- Au2InSn, (11-20) film, about 8 Å thick (on the ordered crystal's own axes), with Bi for the outermost In: HSE06 electron work function 4.14 eV
- SrSn4 [Cmcm, No. 63], (1 1 0) surface, 18.3 Å thick film: HSE06 electron work function 3.32 eV
- Ti2Ta, (10-11) film, about 9 Å thick, with Sc for the outermost Ti: SOGGA electron work function 3.65 eV
- MgYAl, thin (10-10)-oriented layer, about 9 Å thick, with lutetium in place of the outermost yttrium: r2SCAN electron work function 3.80 eV
- TaGe [P213], (001) surface, 5.1 Å film: HSE06 electron work function 4.02 eV
- RhAl3 [P63/mmc], (11-20) surface, 6.4 Å film: PBEsol (remark: doubtful) electron work function 4.54 eV
- Rh2AgSn4 [R-3m, No. 166], (10-11) surface, 7.3 Å thick film: r²SCAN+D3(BJ) electron work function 4.39 eV
- Ru3Co [P6_3/mmc, No. 194], (10-10) surface, 13.7 Å thick film: PBEsol electron work function 4.97 eV
- SrCoNiP2 [I-4m2, No. 119], (1 0 0) surface, 7.6 Å thick film: HSEsol (remark: doubtful) electron work function 3.99 eV
- HfW2TiO8 [Imm2], (100) surface, 10.1 Å film: PBEsol electron work function 4.19 eV
- ReB2-type RuB2 [P63/mmc], (10-10) surface, 10.0 Å film: PBEsol electron work function 5.05 eV
- SbP [P-1, No. 2], 2D sheet, 2-layer: HISS+SOC (remark: doubtful) electron work function 4.62 eV
- SrCu [R-3m], (11-20) surface, 4.3 Å film: r2SCAN electron work function 2.75 eV
- ordered CdS0.5Se0.5 [Pmmn, No. 59], (0 0 1) surface, 7.8 Å thick film: LDA electron work function 5.13 eV
- fcc Pt, (3 1 1) surface, 9.5 Å thick film: HSE06 electron work function 5.64 eV [measured: Pt (fcc (A1), Fm-3m): work function 5.3 eV (thermionic)]
- Ta5Ru [C2/m, No. 12], (1 0 0) surface, 9.7 Å thick film: LDA electron work function 4.27 eV
- La2PtCuGe4 [Amm2, No. 38], (0 1 0) surface, 10.9 Å thick film: PBEsol electron work function 3.85 eV
- BaMg3 [P6_3/mmc, No. 194], (0001) surface, 8.0 Å thick film: LDA electron work function 2.62 eV
- BaSi2 [C2/m, No. 12], (0 1 0) surface, 10.4 Å thick film: MS1 electron work function 3.19 eV
- Y5Bi4Se [I4/m, No. 87], (1 0 0) surface, 9.7 Å thick film: PBEsol electron work function 3.66 eV
- VNbO4 [P2/c, No. 13], (0 0 1) surface, 10.0 Å thick film: PBEsol electron work function 4.53 eV
- MgScZrIr [F-43m], (110) surface, 18.8 Å film: optB86b-vdW (remark: doubtful: the cells may differ in a second way, such as a distortion that only some of them made, so their differences needn't come from the stated change) electron work function 3.21 eV
- Mg2Pd3Zn4 [C2/m], (010) surface, 7.8 Å film: HSE06 electron work function 4.02 eV
- BaIr8P4 [I4/m, No. 87], (1 1 0) surface, 22.0 Å thick film: r²SCAN+SOC electron work function 5.18 eV
- Ru2CoCuAl2 [P4/mmm, No. 123], (1 0 1) surface, 8.3 Å thick film: HISS electron work function 4.20 eV
- Sc5Pd4Au [P4/mmm], (101) surface, 12.8 Å film: PBEsol electron work function 3.80 eV
- Ba2Ag [I4/mmm, No. 139], (1 0 1) surface, 11.7 Å thick film: r²SCAN+rVV10 electron work function 2.44 eV
- CrFeSi [F-43m, No. 216], (1 1 0) surface, 5.6 Å thick film: r2SCAN (remark: doubtful) electron work function 4.60 eV
- KVSe2 [P6_3/mmc, No. 194], (11-20) surface, 8.7 Å thick film: PBEsol (remark: doubtful: the cells may differ in a second way, such as a distortion that only some of them made, so their differences needn't come from the stated change) electron work function 2.96 eV
- Hf3Pt2PdZnIn2, thin (010)-oriented layer, t_film ≈ 13 Å, surface ∥ parent {10-10}_hex: r2SCAN electron work function 4.31 eV
- Sc3CoIn3Ge2 [P-62m, No. 189], (10-10) surface, 18.2 Å thick film: HSE06 electron work function 3.77 eV
- MgFeIr2 [Fm-3m], (110) surface, 6.4 Å film: HSE06 (remark: doubtful) electron work function 4.34 eV